Within HSE06-D3(BJ)//r2SCAN+rVV10, the reaction O-SiHCl2* + H2O + H2O → O-SiHCl(OH)* + HCl + H2O (co-reactant's ligand exchange; following O-H* + SiHCl3 → O-SiHCl2* + HCl; the grafted Si is bonded to one O of the surface) on OH-terminated α-cristobalite SiO$_{2}$(101), 4.9 single SiOH/nm² (1.63 nm² cell) (remark: not checked against measurements) is found to have a ΔE$_{coads}$, both molecules before reaction, negative means bound of -1.25 eV, a reaction energy after desorption of the gaseous product, relative to the separated reactants of -0.30 eV, a reaction energy at the most stable site found, from separated reactants to separated products of -0.34 eV, a reaction energy ΔE, separated reactants → adsorbed products (before desorption) of -1.14 eV and an E(both gaseous products desorbed) − E(both adsorbed) of 0.84 eV.
Within HSE06-D3(BJ)//r2SCAN+rVV10, the reaction Hf* + 4 F* + 4 HCOOH(g) → Hf vacancy + Hf(HCOO)4(g) + 4 HF(g) at a top Hf atom (originally bonded to 5 F and 1 O) on amorphous HfO$_{2}$ with 6.7 F/nm² (1.19 nm² cell) (remark: r2SCAN+rVV10 missed its lab check on which materials etch; one patch of a glass that a learned potential made; the surface is metastable, as it has a lower form) is found to have a total reaction energy per atom removed of 4.71 eV.
A Cl atom (bonded to Ti of the surface) of adsorbed atomic Cl on (111)-oriented TiN with O on every N site of the next growth layer and H attached to one of every three such O atoms (coverage 1.08 per nm²) was studied in PBEsol ΔSCF on r2SCAN+rVV10 geometries (remark: its lab check passed, but had no case like this; an idealized termination; a bond of the surface opens; the hole is probably overscreened in this small cell), where its chlorine 2p3/2 electron binding energy below the Fermi level after calibration against a single experimental peak equals 199.28 eV.
5L-WSe$_{2}$ in the AbA/CaC/AcA/CbC/BcB stacking configuration (sites lettered from the bottom, anions in capitals) was studied in rev-vdW-DF2 with spin-orbit coupling (remark: not checked against measurements), where its conduction-band minimum (CBM) located 0.56 of the way from Γ to K, measured from the upper-surface vacuum level equals -4.127 eV, its proportion of the conduction-band-edge state localised in layer 1 from the bottom equals 2 %, its proportion of the conduction-band-edge state localised in layer 2 from the bottom equals 15 %, its proportion of the conduction-band-edge state localised in layer 3 from the bottom equals 48 %, its proportion of the conduction-band-edge state localised in layer 4 from the bottom equals 29 % and its proportion of the conduction-band-edge state localised in layer 5 from the bottom equals 6 %.
Within DFT (PBEsol), an iron film strained to the in-plane lattice constant of bare MgO(100) (remark: the same calculation in r2SCAN+rVV10 missed its lab check on wetting) is found to have a film growth energy per atom for ML 1 with unstrained bulk metal as the reference (negative sign = wetting) of 2.53 eV, a formation energy per atom of monolayer 2 relative to the unstrained bulk metal of -0.40 eV, a formation energy per atom of monolayer 3 relative to the unstrained bulk metal of 0.25 eV, a change in surface energy on adding the first monolayer, relative to the bulk metal of 4.60 J/m^2 and an E$_{b}$(1 ML) = (E$_{slab}$ + N E$_{atom}$ − E$_{ML}$/slab)/N of 3.13 eV.
A random distribution of Os on the Al sublattice of tetragonal Os$_{2}$Al$_{3}$ (I4/mmm, #139) (6.0 per 100 lattice sites, or 10% of the Al sites, begun with parallel moments, atoms at rest, averaged over directions, two spin channels in parallel) was studied in PBEsol + Kubo-Greenwood (remark: not checked against measurements; over 15% unsure, as the sampled cells differ; spin mixing could raise it), where its electrical resistivity in the T → 0 limit equals 210 μΩ-cm and its concentration-normalised residual resistivity of the defects equals 35 μΩ cm per % of sites.
XeF2 adsorbed on a free sheet of graphene (coverage 0.77 per nm², intact) was studied in r2SCAN+rVV10 (remark: not checked against measurements), where its adsorbate binding energy E$_{b}$ (more negative = stronger binding) equals -0.27 eV.
the gas-phase reaction GaCl2(NH2) → GaCl2 + NH2 was studied in a collision-limit estimate on r2SCAN-D4//PBE0-D3(BJ) (remark: not checked against measurements), where its log10 of an upper bound on the high-pressure rate constant in s⁻¹ at 200 °C equals -19.4, its log10 of an upper bound on the high-pressure rate constant in s⁻¹ at 300 °C equals -12.9 and its log10 of an upper bound on the high-pressure rate constant in s⁻¹ at 400 °C equals -8.3.
An H atom (neighbours Zn at 1.67 Å (which has 4 O), Zn at 1.74 Å (3 O); nearest O at 2.39 and 2.40 Å) with the most spin in its sphere at interstitial H (charge 0; as H on metal; nearest metals Zn at 1.7 Å, Zn at 1.7 Å, Zn at 2.4 Å, Zn at 2.5 Å and Zn at 2.9 Å) in amorphous In-Zn-O with In:Zn = 1:5 was studied in LAK on r2SCAN geometries (remark: a learned potential made the glass; the structure isn't a minimum in HSE06; this form is never the stable one in HSE06), where its atomic s spin population ρ$_{s}$ in the PAW sphere equals 0.159 electrons.
Within LAK on r2SCAN geometries, an O atom (bonded to 3 Ga at 1.85 to 1.99 Å) (the higher in coupling of 2 such) in amorphous Ga-Zn-O with Ga:Zn = 5:1 (defect-free, quenched sample 1) (remark: such values missed their lab check; a learned potential made the glass) is found to have an electric quadrupole coupling constant C_Q of the O-17 nucleus of 5.52 MHz.
Within DFT (r2SCAN), a Zn atom (bonded to 4 O; 2.82 Å from the defect) at an O vacancy holding one H (charge +1; as H on metal; the missing O was bonded to 1 Ga and 2 Zn; nearest metals Ga at 1.8 Å, Zn at 2.1 Å, Zn at 2.8 Å, In at 3.1 Å and Ga at 3.7 Å) in reduced-density amorphous InGaZnO$_{4}$ (ρ = 4.75 g cm⁻³) (remark: such values missed their lab check; a learned potential made the glass) is found to have a C_Q(⁶⁷Zn) of 25.6 MHz and a η$_{Q}$ of 0.64.
Within ωB97M-V/SMD//B3LYP-D4, HF-mediated In–As bond scission in the InAs model cluster In(OH)$_{2}$(H$_{2}$O)-AsH$_{2}$ in water (3 further explicit waters, etchant at 1 mol/L, a path on which the metal first binds the new group) (remark: this method missed its lab check; no saddle was found, so a constrained structure stands in for it; includes the metal's uptake of water; the metal may hold too few waters) is found to have an E$_{el}$(TS1, In-F formation) − E$_{el}$(separated reactants) of -43.8 kJ mol⁻¹.
Within harmonic transition-state theory on r2SCAN+rVV10//rev-vdW-DF2, the reaction RuCp2* → Ru(cyclo[CCHCHCHCH])(Cp)* + H* on Ru(0001) precovered with 1.9 (Cp) per nm² (1.59 nm² cell) (remark: the same calculation in rev-vdW-DF2 missed its lab check on clean surfaces' barriers; any barrier to entering the layer is left out; may be too fast, as any rise to the separated fragments isn't counted) is found to have a log₁₀ of the reaction probability per gas-surface collision at 300 °C, without blocking by the layer of 0.0.
the first transition state in the aqueous oxidation of the Si-Si bond of Si(SiH3)3-SiH3 (a cluster model of silicon) by H2O2 (3 further explicit waters, etchant at 1 mol/L, multistep oxidation; at this point: Si-O forms and 2 H transfers) was studied in ωB97M-V/SMD//B3LYP-D4, where its bond order (Wiberg) of the Si–Si linkage to the departing fragment equals 0.94, its charge of the central Si in Knizia's intrinsic atomic orbital scheme equals -0.20 e and its q$_{IAO}$(leaving Si) equals 0.53 e.
Within DFT (PBEsol), a Cl substitutional on C in 3C-carborundum (F$\bar{4}$3m, #216) (charge +1) (remark: from a small supercell, whose images affect the defect strongly) is found to have an on-site IFC of Cl (isotropic) of 9.0 eV/Å².
Within optB86b-vdW on r2SCAN geometries, Ag migration by the vacancy mechanism in MoSi2 (I4/mmm) (on Mo's site, paired with a vacancy of Mo) (remark: the same calculation in r2SCAN missed its lab check; may not be converged with the cell's size; an upper bound) is found to have a Q at fixed vacancy concentration of 5.72 eV.
a single Ta_Mo defect on a site 4.0 Å under the stepped (321) surface of Mo was studied in rev-vdW-DF2 (remark: this method missed its lab check on pure metals), where its Ta_Mo defect formation energy with chemical potentials from solid Ta and solid Mo equals -0.50 eV.
Within PBEsol ΔSCF on r2SCAN geometries, a defect pair of an Y substitutional on Zr and an O vacancy in monoclinic ordered Hf$_{0.5}$Zr$_{0.5}$O$_{2}$ (Pc, #7) (polar orthorhombic phase, Hf and Zr in alternate (001) planes, charge +1, on the O site with 2 Zr at 2.04 to 2.16 Å and 1 Hf at 2.13 Å, atom: O with 2 Hf at 2.11 to 2.22 Å, 1 Zr at 2.19 Å and 1 Y at 2.27 Å, 2.3 Å from the defect) (remark: such values missed their lab check) is found to have an O 1s binding energy shift with respect to the corresponding site in the pristine bulk of -0.12 eV and an O 1s core-level binding energy shift relative to the average over O sites in the perfect crystal of 0.10 eV.
A Ga atom (bonded to 5 O; 3.97 Å from the defect) at interstitial H (charge -1; as H on metal; nearest metals In at 1.8 Å, In at 2.2 Å, Ga at 2.9 Å, In at 3.0 Å and Zn at 3.7 Å) in amorphous mixed oxide of indium, gallium and zinc in the atomic proportions 3:1:1 was studied in LAK on r2SCAN geometries (remark: such values missed their lab check; a learned potential made the glass; usually not the lowest form at this charge; includes a lasting rearrangement of the glass), where its ⁷¹Ga QCC (C_Q) equals 15.9 MHz.
Within HSE06 (relaxed in HSE06), the V_O-2H complex in a-GaZnO with Ga:Zn = 1:2 (remark: a learned potential made the glass; not checked against measurements) is found to have a σ of the lowest single-hop E$_{m}$ over sites (H transfer from metal to metal, charge 0) of 0.27 eV, a between-site standard deviation of the minimum single-jump migration energy E$_{m}$ for going from two H on metal atoms to one on metal and one in an OH group at charge 0 of 0.34 eV and a scatter across sites (one standard deviation) of the lowest single-hop barrier to association of two cation-bound H atoms into H$_{2}$ in charge state 0 of 0.42 eV.
Within r2SCAN with HSE06 band edges, an Au substitutional on Ti in rutile titanium(IV) oxide (with the pure elements as reservoirs) (remark: not checked against measurements) is found to have a midgap formation energy of 10.98 eV and a q minimizing the formation energy E$_{f}$(q) at E$_{F}$ = E$_{g}$/2 above the VBM of -1 e.
gaseous Li(allyl)⁻ (doublet, anion of: (allyl)lithium) was studied in ωB97X-D3(BJ) (remark: more diffuse functions might bind the anion more), where its shortest Li–C bond length (central atom to ligand) equals 2.094 Å and its maximum Li–C distance (central atom to ligand) equals 2.168 Å.
Within ωB97M-V//ωB97X-D3(BJ), gaseous B(PH3) (name: (phosphine)boron) (remark: not checked against measurements) is found to have a VDE of the anion of 1.02 eV.
Within hybrid DFT (HSE06), the Σ19 (116)[1-10] symmetric tilt grain boundary in diamond-cubic Si (remark: from thin grains and few k-points, so it can be tenths of an eV off; a lower structure may exist; may depend on the cell's size) is found to have a theoretical forbidden gap of 1.23 eV, a highest filled level measured from the bulk valence band maximum of -0.09 eV and a lowest unoccupied level relative to the bulk conduction band minimum of 0.00 eV.
Within PBEsol ΔSCF on r2SCAN+rVV10 geometries, an F atom (no bond to the surface; accepting 3 H bonds from N) of reacted hexafluorobutadiene (split into C4HF5 (with H from the slab, on N) and F (with no bond to the surface)) on AlN(0001) surface with 3/4 of the topmost Al atoms terminated by NH$_{2}$ and the remaining 1/4 by NH$_{3}$ (coverage 1.00 per nm²) (remark: not checked against measurements; the slab has an unscreened polarization field; other products may be lower) is found to have a F 1s binding energy shift vs. C-bonded F in gaseous C$_{4}$F$_{6}$ (F–C bond length 1.35 Å) of -7.22 eV.
an isolated neutral As–Ru atom pair (lowest electronic state found, spin-unrestricted) was studied in scalar-relativistic r2SCAN, where its expectation value of the S² operator with the atoms 0.3 Å apart equals 1.19, its expectation value of the S² operator with the atoms 0.35 Å apart equals 0.76, its expectation value of the S² operator with the atoms 0.4 Å apart equals 0.76, its expectation value of the S² operator with the atoms 0.45 Å apart equals 0.76, its expectation value of the S² operator with the atoms 0.5 Å apart equals 3.75 and its expectation value of the S² operator with the atoms 0.6 Å apart equals 0.76.
O on C's site in a stack of monoclinic HfO2(001) between Ti3AlC(001) electrodes (2.1 Å inside the electrode from interface 1, at a site bonded to 6 Ti, 7.5×10¹³ per cm²) was studied in hybrid DFT (HSE06) (remark: one site in one model; run without spin), where its charge state of the O atom by Bader charge partitioning equals -1.59 e.
Zr-doped InGaZnO$_{4}$ (R3m, 25% of Zn sites substituted, 3.1×10²¹ cm⁻³) (crystal with Ga and Zn in separate layers, periodic array of neutral dopants, at the undoped r2SCAN lattice, no spin-orbit coupling) was studied in DFT (r2SCAN) (remark: not checked against measurements), where its number of conduction electrons per impurity atom equals 2.
gaseous IrH(PF3) (name: hydrido(trifluorophosphine)iridium) was studied in r2SCAN-D4//ωB97X-D3(BJ) (remark: not checked against measurements; includes a large, rough spin-orbit shift), where its EA_ad equals 2.19 eV.
Within B2GP-PLYP-D3(BJ)//ωB97X-D3(BJ), gaseous HCNH (name: iminomethyl radical) is found to have an adiabatic ionization energy (AIE) of 7.02 eV and an EA_ad of 0.28 eV.
Within PBEsol on r2SCAN geometries, slip by 1/2[1$\bar{1}$0] on the (111) plane in cubic germanium (Fd$\bar{3}$m, #227) (in the shuffle set, under 2% tensile biaxial strain in the plane) (remark: not checked against measurements) is found to have a γ$_{usf}$, relaxed parallel as well as perpendicular to the slip plane of 1174 mJ/m².
Within LAK, V_N in a TaN(001)/m-HfO$_{2}$(001)/TaN(001) stack (4.2 Å inside the electrode from interface 1, at a site bonded to 6 Ta, 7.5×10¹³ per cm²) (remark: one site in one model; not checked against measurements) is found to have a formation energy at the Fermi energy of the electrode, using the N$_{2}$ molecule as the chemical potential reference of 1.01 eV.